Task: estimate the r²SCAN+rVV10 result for (NH4)2ZnF4 (P21/c).
Answer: absolute value of the nuclear quadrupole coupling constant of zinc 4.25 MHz and highest pure quadrupole resonance frequency of zinc 1.25 MHz

Task: estimate the r²SCAN+rVV10 shifted to the HSE06 gap result for Sc$_2$IBr$_2$ (C2/m, No. 12).
Answer: long-wavelength refractive index 2.69, high-frequency relative permittivity 7.23, 589 nm refractive index 1.90, long-wavelength birefringence 0.115, birefringence Δn at 589 nm 0.361 and direct optical absorption onset E$_{onset}$ at 1 μm⁻¹ 1.18 eV

Q: What does r²SCAN+rVV10 give for Pb$_2$P$_2$Se$_6$ (P2$_1$/c, No. 14)?
A: The calculated minimum direct band gap is 2.02 eV and the calculated band gap with SOC is 1.67 eV.
In the lab, it shows a band gap of 1.88 eV (monoclinic, indirect).

Q: What does r²SCAN+U give for Ba$_3$Mn$_2$O$_8$ (R$\bar{3}$m, No. 166)?
A: The Weiss temperature θ$_W$ is -9.3 K.

Q: What does r2SCAN meta-GGA give for Y$_3$AgGa$_3$Ge$_2$ (P$\bar{6}$2m, No. 189)?
A: The Y 4d contribution to N(E$_F$) in states per eV per Y atom is 0.58, the Ag 4d contribution to N(E$_F$) in states per eV per Ag atom is 0.11, the Ga 4s contribution to N(E$_F$) in states per eV per Ga atom is 0.082, the Ga 4p contribution to N(E$_F$) in states per eV per Ga atom is 0.21, the Ge 4s contribution to N(E$_F$) in states per eV per Ge atom is 0.023 and the Ge 4p contribution to N(E$_F$) in states per eV per Ge atom is 0.24.

Q: What does r²SCAN with spin–orbit coupling give for BaThV$_2$O$_8$ (P$\bar{3}$m1, No. 164)?
A: The valence-band spin-splitting energy is 0.00 meV, the α (VB spin splitting) is 0.00 eV Å, the SOC-induced conduction-band spin splitting is 0.00 meV and the spin-splitting parameter α of the conduction band is 0.00 eV Å.

Task: estimate the r²SCAN with spin–orbit coupling result for C$_{14}$H$_{11}$N$_3$S (C2, No. 5).
Answer: valence-band spin-splitting energy 1 meV and SOC-induced conduction-band spin splitting 0.00 meV

Task: estimate the HSE06 with spin–orbit coupling result for Cu2HgSnTe2S2 (C2, no. 5).
Answer: hole effective mass along the heaviest direction 0.95 m_0, hole density-of-states effective mass 0.58 m_0 and VB effective density of states at room temperature 1.1e+19 per cm³

Task: estimate the r2SCAN meta-GGA result for Cu3(PO4)2 (P21/c).
Answer: hole effective mass at 10° from the normal to the ab plane 1.8 m_0 and hole effective mass at 10° from the a axis 8.4 m_0

Task: estimate the r2SCAN meta-GGA result for YNbIr$_2$Sb$_2$ (Pmn2$_1$, No. 31).
Answer: shear modulus G 67.1 GPa, modulus of elasticity in tension 174 GPa, Poisson's coefficient ν 0.30, calculated density 10.4 g/cm^3, bulk modulus 142 GPa and universal elastic anisotropy index 0.01

Q: What does r²SCAN+rVV10 give for CsPuGeSe4 (P-1)?
A: The electric field gradient V$_{zz}$ at Cs is 5.46 ×10²¹ V/m², the η$_Q$(Cs) is 0.13, the absolute value of the nuclear quadrupole coupling constant of cesium is 0.453 MHz, the highest pure quadrupole resonance frequency of cesium is 0.097 MHz, the electric field gradient V$_{zz}$ at Ge is -2.27 ×10²¹ V/m² and the η$_Q$(Ge) is 0.47.

Task: estimate the r²SCAN+rVV10 result for C$_{16}$H$_{22}$N$_4$NiO$_{10}$S$_2$ (P$\bar{1}$, No. 2).
Answer: distance to the convex hull 183 meV/atom, E$_{coh}$ 4.72 eV per atom and calculated density 1.76 g/cm^3

Task: estimate the r²SCAN+U shifted to the HSE06 gap result for SnV$_2$(PO$_4$)$_3$ (C2, No. 5).
Answer: calculated excess of the optical onset over the energy gap 0.03 eV, direct optical absorption onset E$_{onset}$ at 10 μm⁻¹ 2.22 eV, direct absorption coefficient at 589 nm 6.1 per μm and limiting efficiency of a 0.5-micrometre-thick solar cell based on the direct absorption spectrum 21.1 %

Q: What does r2SCAN meta-GGA give for VFeNiRu (Pmmm, No. 47)?
A: The imaginary dielectric function ε$_2$ (interband only) at 0.5 eV is 55, the imaginary dielectric function ε$_2$ (interband only) at 0.75 eV is 41, the imaginary dielectric function ε$_2$ (interband only) at 1 eV is 35, the imaginary dielectric function ε$_2$ (interband only) at 1.25 eV is 33, the imaginary dielectric function ε$_2$ (interband only) at 1.5 eV is 41 and the imaginary dielectric function ε$_2$ (interband only) at 2 eV is 47.

Q: What does r²SCAN+U give for MgMn$_2$V$_4$O$_{12}$ (C2, No. 5)?
A: The electron effective mass is 14.00 m_0.

Task: estimate the r2SCAN meta-GGA result for Cu$_2$CdMnS$_4$ (I$\bar{4}$2m, No. 121).
Answer: reflectivity at 450 nm 26 %, reflectivity at 550 nm 14 %, reflectivity at 633 nm 7 % and reflectivity at 650 nm 6 %

Q: What does r2SCAN meta-GGA give for Ta$_4$NiSi (I422, No. 97)?
A: The L* value is 75, the CIE a* is 2, the CIE 1976 b* coordinate is -1 and the C* value in CIELAB color space is 2.

Task: estimate the r2SCAN meta-GGA result for ScRu$_6$Ge$_6$ (P6/mmm, No. 191).
Answer: DOS(E$_F$) 0.47 per eV per atom

Task: estimate the r²SCAN+rVV10 result for NaTl$_4$Cl$_5$ (C2/m, No. 12).
Answer: calculated band gap 2.79 eV

Task: estimate the r2SCAN meta-GGA result for Pd$_2$CuSb (Fm$\bar{3}$m, No. 225).
Answer: mean Pd Bader volume 16.6 Å^3, mean Cu Bader volume 11.9 Å^3 and mean Sb Bader volume 17.8 Å^3

Task: estimate the r²SCAN+U result for CrV$_5$(PO$_4$)$_6$ (P1, No. 1).
Answer: E$_{VBM}$ − E$_{VBM}$(opposite spin) 0.06 eV and width of the fully spin-polarized energy window above the CBM 0.08 eV

Task: estimate the r2SCAN meta-GGA result for Hf2MoRu (P4/mmm).
Answer: real permittivity ε′ at 633 nm -3.2 and imaginary dielectric function ε$_2$(633 nm) 21

Task: estimate the r2SCAN meta-GGA result for CrMn$_2$SnN (P4/mmm, No. 123).
Answer: DOS(E$_F$) 0.30 per eV per atom

Task: estimate the r2SCAN meta-GGA result for SrMg$_2$CrH$_8$ (P$\bar{3}$m1, No. 164).
Answer: real permittivity ε′ at 633 nm 3.8 and imaginary dielectric function ε$_2$(633 nm) 0.03

Q: What does r2SCAN meta-GGA give for La$_2$GaGe$_3$ (Pmm2, No. 25)?
A: The DOS(E$_F$) is 0.51 per eV per atom.

Task: estimate the r2SCAN meta-GGA result for Sr2MgCu2 (Immm).
Answer: imaginary dielectric function ε$_2$ (interband only) at 0.5 eV 56, imaginary dielectric function ε$_2$ (interband only) at 0.75 eV 48, imaginary dielectric function ε$_2$ (interband only) at 1 eV 35, imaginary dielectric function ε$_2$ (interband only) at 1.25 eV 25, imaginary dielectric function ε$_2$ (interband only) at 1.5 eV 15 and imaginary dielectric function ε$_2$ (interband only) at 2 eV 8.3

Q: What does r²SCAN+U+rVV10 give for HgMn2SnCl8 (P2/m)?
A: The [10$\bar{1}$] hole mass is 0.75 m_0, the m*$_h$,b is 1.8 m_0 and the hole effective mass at 5° from [101] is 8.3 m_0.

Task: estimate the r2SCAN meta-GGA result for YIrZn (Cmcm, No. 63).
Answer: imaginary dielectric function ε$_2$ (interband only) at 0.5 eV 78, imaginary dielectric function ε$_2$ (interband only) at 0.75 eV 43, imaginary dielectric function ε$_2$ (interband only) at 1 eV 28, imaginary dielectric function ε$_2$ (interband only) at 1.25 eV 20, imaginary dielectric function ε$_2$ (interband only) at 1.5 eV 17 and imaginary dielectric function ε$_2$ (interband only) at 2 eV 14

Q: What does r2SCAN meta-GGA give for marcasite-type CoAs$_2$?
A: The unscreened plasma frequency is 3.15 eV, the square root of the mean-square Fermi velocity is 4.57 ×10⁵ m/s, the ρλ is 23.1 ×10⁻¹⁶ Ω m², the lowest free-carrier plasma energy is 2.22 eV, the ħω_p (max) is 4.46 eV and the resistivity scaling figure of merit ρλ for the best axis is 11.4 ×10⁻¹⁶ Ω m².

Q: What does r2SCAN meta-GGA give for V$_5$Mn$_4$Pd (P4/mmm, No. 123)?
A: The mean atomic volume is 13.6 Å³/atom.

Task: estimate the r2SCAN meta-GGA result for pyrite-type IrO$_2$.
Answer: elastic stiffness C11 500 GPa, elastic stiffness C12 233 GPa and elastic stiffness C44 178 GPa

Task: estimate the r2SCAN meta-GGA result for Ca$_5$Al$_2$Ge$_2$N$_8$ (Pbcn, No. 60).
Answer: elastic stiffness C11 227 GPa, elastic stiffness C12 89.4 GPa, elastic stiffness C13 61.0 GPa, elastic stiffness C22 245 GPa, elastic stiffness C23 69.4 GPa and elastic stiffness C33 240 GPa